Relaxed structures from a DFT study of SiH2Cl2 adsorbed on Si-terminated TaSi2(10-12) precovered with 7.9 CH3O per nm²

They can include metastable forms and reference structures, such as a clean host or a free molecule. Learned potentials proposed many of the starting structures, and made any amorphous part.

A slab (C12H36O12Si60Ta27), relaxed in rev-vdW-DF2 with the first 45 atoms held:
147
Lattice="14.3049 0 0 -4.6427 10.6756 0 0 0 27.5" pbc="T T F"
Si 10.787 1.638 6
Si 6.519 2.264 6.038
Si -0.298 5.197 6
Si 9.74 5.822 6.038
Si 2.923 8.755 6
Si -1.344 9.381 6.038
Si 13.721 0.529 6.488
Si 2.636 4.087 6.488
Si 5.857 7.646 6.488
Ta 8.317 0.564 6.88
Si 4.068 1.101 6.86
Ta 11.538 4.123 6.88
Si 7.289 4.66 6.86
Ta 0.454 7.681 6.88
Si 10.509 8.218 6.86
Ta 0.257 3.004 7.31
Ta 3.478 6.563 7.31
Ta 6.698 10.121 7.31
Ta 1.67 0.107 7.74
Ta 4.891 3.665 7.74
Ta 8.112 7.224 7.74
Si 9.069 3.049 7.759
Si -2.015 6.607 7.759
Si 1.205 10.166 7.759
Si 12.182 1.921 8.132
Si 1.098 5.48 8.132
Si 4.319 9.038 8.132
Si 6.761 2.045 8.581
Si 2.493 2.671 8.62
Si 9.981 5.604 8.581
Si 5.714 6.229 8.62
Si -1.103 9.162 8.581
Si 8.935 9.788 8.62
Si 9.695 0.936 9.069
Si -1.389 4.494 9.069
Si 1.831 8.053 9.069
Si 0.042 1.508 9.442
Si 3.263 5.067 9.442
Si 6.483 8.625 9.442
Ta 4.291 0.971 9.461
Ta 7.512 4.53 9.461
Ta 10.733 8.088 9.461
Ta 10.536 3.411 9.891
Ta -0.548 6.97 9.891
Ta 2.672 10.528 9.891
Ta 11.948 0.508 10.337
Ta 0.835 4.074 10.277
Si 8.257 7.002 10.327
Si -2.825 10.548 10.303
Si 5.073 3.485 10.354
Ta 4.095 7.67 10.37
Si 8.165 2.299 10.724
Si 0.259 9.439 10.673
Si 11.407 5.882 10.785
Si 2.7 2.48 11.206
Si 12.755 3.099 11.2
Si 5.986 6.02 11.171
Si 1.724 6.635 11.178
Si 9.159 9.557 11.202
Si 4.927 10.224 11.183
Si 8.974 4.897 11.66
Si -2.193 8.506 11.658
Si 5.649 1.398 11.755
Ta 0.304 1.412 11.955
Ta 3.483 4.95 12.041
Ta 6.734 8.479 12.005
Si 2.359 8.972 12.016
Si 10.307 1.963 12.123
Si -0.72 5.452 12.125
Ta 3.273 0.285 12.391
Ta 9.817 7.374 12.418
Ta 6.625 3.844 12.519
Si 1.077 3.837 12.842
Ta 0.009 7.926 12.801
Si 12.307 0.716 12.904
Ta 7.88 0.76 12.913
Ta 11.205 4.467 13.01
Si 4.41 8.909 13.158
Si -3.716 9.839 13.188
Si 4.154 2.843 13.33
Si 7.504 6.264 13.268
Si 0.865 10.203 13.434
Si 8.789 3.21 13.694
Si 5.016 6.396 13.653
O 7.233 9.896 13.687
Si -1.086 2.819 13.843
Si 1.734 6.147 13.768
O 3.361 1.602 14.259
O 5.556 3.085 14.353
Si -2.961 7.26 14.502
O 6.483 0.311 14.632
O -1.314 7.913 14.625
O 8.674 1.762 14.746
O 9.835 4.046 14.766
O -2.447 5.643 14.794
H 10.713 1.475 15.102
H 8.087 8.667 15.101
C 7.433 9.549 15.059
H 1.652 1.169 15.341
O 4.832 6.346 15.336
O -0.395 2.462 15.365
O 1.907 5.543 15.354
C 2.58 1.743 15.46
H -0.528 5.21 15.503
H 6.455 9.312 15.504
C 9.74 1.3 15.585
H 2.324 2.801 15.624
H 7.899 10.39 15.592
H -1.052 9.672 15.707
H 9.607 0.221 15.754
C 5.606 3.287 15.762
H 9.004 5.674 15.773
C -0.861 8.588 15.806
C -1.562 5.292 15.868
H 0.218 8.414 15.893
H -4.095 9.557 15.901
H 2.701 9.588 15.925
H 6.601 3.681 16.016
C 9.432 4.683 15.988
H 6.778 6.732 15.997
C 2.128 10.53 15.959
H 4.838 4.015 16.069
O 10.797 7.554 16.078
H 3.167 1.356 16.312
H 5.448 2.326 16.276
H 12.419 4.328 16.275
C 5.728 6.744 16.347
H 2.271 7.386 16.286
H 7.356 0.631 16.466
H 9.706 1.84 16.547
H 8.681 4.049 16.486
C 1.992 6.342 16.52
H 1.185 10.376 16.502
H 12.239 2.131 16.6
C 13.344 2.092 16.597
H 10.305 4.8 16.639
H -1.637 6.053 16.658
H 5.486 7.762 16.705
H -1.373 8.199 16.696
C 10.328 8.754 16.654
H 13.65 1.062 16.863
H 1.03 6.346 17.063
H 9.351 8.576 17.137
H 2.77 5.924 17.179
H 5.637 6.051 17.202
H -0.591 2.763 17.394
H -3.272 9.11 17.428
